Computed values

Task: estimate the MS-B86bl result for the (101̄0) face of Ag₃AuSe₂ (No. 155) (8.4 Å thick film).
Answer: ionization potential (IP) 5.2 eV

Task: estimate the DFT-HSE06 result for the (100) surface of SrLaSi4 (I-4m2) (8.7 Å film).
Answer: density of states N(E) averaged over approximately EF ± 0.2 eV 0.368 states/eV per atom

Task: estimate the DFT-r2SCAN result for LaYRuPd (F-43m).
Answer: cell length a 7.053 Å, crystallographic density Dx 8.239 g/cm3, nearest-neighbor distance averaged over all atoms 3.054 Å and minimum distance between any two atoms 3.054 Å

Q: What does optB88-vdW give for Ir2AuSi2 (I4/mmm)?
A: The calculated E_gap is 0.0 eV.

Q: What does DFT-PBEsol give for a neutral Zr vacancy in Sc2PbZrO6 (R3) (70-atom cell, from the pure elements)?
A: The formation enthalpy is 11.8 eV.

Task: estimate the DFT-HSE06 result for S substituting for O in Sn2OF5 (C2/m) (1 in 4) (remark: doubtful: it includes the strain energy of another functional's geometry).
Answer: substitution energy E_sub 2.9 eV

Task: estimate the DFT-HSE06 result for the (010) surface of AuAg3 (C2/m) (7.2 Å film).
Answer: workfunction 4.3 eV

Q: What does DFT-r2SCAN give for an Al_Zn center in Cu₂ZnSiSSe₃ (No. 8) (1/4 substitution) (remark: doubtful)?
A: The substitution energy E_sub is 0.9 eV.

Q: What does PBEsol+DMFT give for ordered Ta₀.₇₅Nb₀.₂₅Co₂ (No. 115)?
A: The largest persistent d-electron local moment in the paramagnet is 0.276 μ_B and the maximum short-time (τ = 0) d-shell moment is 1.755 μ_B.

Q: What does r2SCAN-L give for the (001) face of RuNi₄ (No. 71) (6.2 Å thick film) (remark: doubtful: it includes the strain energy of another functional's geometry)?
A: The E_surf is 2.2 J/m².

Q: What does DFT-HSE06 give for SrPtAu₁₁ (No. 2)?
A: The density of states N(E) averaged over approximately EF ± 0.4 eV is 0.235 states/eV per atom.

Q: What does MACE-MPA-0 (machine-learned potential) give for RuNi (No. 156)?
A: The cell volume per atom is 13 A^3/atom.

Task: estimate the optPBE-vdW result for the (001) face of PdAu₄Ag₄ (No. 139) (8.0 Å thick film) (remark: doubtful: it includes the strain energy of another functional's geometry).
Answer: E_surf 1.1 J/m²

Q: What does PET-MAD-S 1.6 (machine-learned potential) give for AgCu (No. 129)?
A: The cell volume per atom is 14 A^3/atom.

Task: estimate the HISS result for a two-dimensional structure of Sb₃AsS₆ (No. 26) (number of layers: 2).
Answer: calculated Eg (direct) 1.872 eV

Q: What does rSCAN give for Sr₃PdSn₃Bi₂ (No. 157)?
A: The density of states N(E) averaged over approximately EF ± 0.4 eV is 0.453 states/eV per atom.

Task: estimate the rMS-RPBEl result for a neutral Al_As center (next to 1 Al and 3 Ga) in Ga₃AlN₂As₂ (No. 6) (32-site supercell).
Answer: density of states N(E) averaged over approximately EF ± 0.4 eV 0.125 states/eV per atom

Q: What does r2SCAN+rVV10 give for a La_Sr center in BaSrSnO₄ (No. 63) (1/6 substitution) (remark: doubtful: it includes the strain energy of another functional's geometry)?
A: The substitution energy E_sub is 0.3 eV.

Q: What does DFT-r2SCAN give for a Sb_Zn center (site 3 of 3) in CdZn₆S₇ (No. 5) (1/12 substitution)?
A: The cell length a is 12.22 Å, the b is 5.534 Å, the c is 8.784 Å and the change in average atomic volume is 3.325 %.

Q: What does r2SCAN+SOC give for the (112̄0) face of La₂PTe (No. 160) (4.2 Å thick film) (remark: doubtful: it includes the strain energy of another functional's geometry)?
A: The E_surf is 0.9 J/m².

Task: estimate the DFT-r2SCAN result for the (100) face of ScNbPt₂Sn₂ (No. 31) (8.8 Å thick film).
Answer: ionization potential (IP) 4.2 eV

Task: estimate the PET-OMat-S (machine-learned potential) result for RbSc₅Te₈ (No. 12).
Answer: enthalpy of formation -1.3 eV/atom

Task: estimate the r2SCAN+rVV10 result for a neutral F vacancy in NaMgCuF6 (P312) (27-atom cell, from the pure elements).
Answer: formation enthalpy 2.7 eV

Q: What does r2SCAN+D3(BJ) give for Sc₂Sb₂Se₃S₃ (No. 6)?
A: The cell volume per atom is 25 A^3/atom.